Computed values

When Ga on As's site next to N on As's site in zinc-blende GaAs in F-43m (charge 0, spin 1, about Cs symmetry) is calculated with DD-PBE0 on HSE06 geometries (remark: the ground state is unsure), the net unpaired spin on all arsenic atoms combined is 0.73 electrons, the net unpaired spin on all gallium atoms combined is 1.27 electrons and the net unpaired spin on all nitrogen atoms combined is 0.00 electrons.